Task: estimate the HSE06 ΔSCF result for a C atom (bonded to 1 C at 1.58 Å and 3 Si at 1.91 to 1.93 Å; bonded to the added C; 2.1 Å into the 4H-SiC from the interface) at C on Si's site (charge 0; 0.9 Å into the 4H-SiC from the interface) in a stack of nitrided SiO2 on 4H-SiC(11-20) (remark: atoms' shifts narrowly missed their lab check; one small model of the interface).
Answer: core-level C 1s binding-energy shift (relative to the same atom without the defect) 0.61 eV

Task: estimate the r2SCAN ΔSCF result for a vacancy of O next to interstitial H in Cu2O (Pn-3m) (charge +1, atom: O with 4 Cu at 1.84 to 1.85 Å, 3.6 Å from the defect) (remark: such values missed their lab check; the H fills the vacancy).
Answer: core-level O 1s binding-energy shift (relative to the perfect crystal) 0.48 eV, initial-state part of the O 1s shift (relative to the perfect crystal) 0.54 eV and final-state (screening) part of the O 1s shift (relative to the perfect crystal) -0.06 eV

Q: What does r2SCAN+rVV10 give for a surface Al atom (bonded to 5 O, and to F of the adsorbate; 0.9 Å below the adsorbate-free surface's top heavy atom) beside reacted WF6 (split into F5W (on Al and O) and F (on Al)) on bare a-Al2O3 surface (adsorbed at an areal density of 0.90/nm²) (remark: one small patch, and a learned potential made the glass; other products may be lower)?
A: The shortest bond length Al-O is 1.82 Å, the longest bond length Al-O is 2.01 Å and the bond length Al-F (to the adsorbate) is 1.99 Å.

Task: estimate the transition-state theory on r2SCAN+rVV10 result for the reaction P(SiH3)3(g) → P(SiH3)2* + SiH3* (dissociative adsorption) at the two atoms of one dimer (bare Si and bare Si) on otherwise Cl-covered Si(001)-2×1 (2.36 nm² cell) (remark: this method missed its lab check on barriers).
Answer: log10 of the rate of crossing the barrier in s⁻¹ (from the gas at 1 Torr, per free site, 600 °C) 4.2, log10 of the rate of crossing the barrier in s⁻¹ (from the gas at 1 Torr, per free site, 800 °C) 3.2, log10 of the rate of crossing the barrier in s⁻¹ (from the gas at 1 Torr, per free site, 1000 °C) 2.6, log10 of the rate constant of crossing the barrier in s⁻¹ (from the adsorbed state, 400 °C) 10.3, log10 of the rate constant of crossing the barrier in s⁻¹ (from the adsorbed state, 600 °C) 10.8 and log10 of the rate constant of crossing the barrier in s⁻¹ (from the adsorbed state, 800 °C) 11.1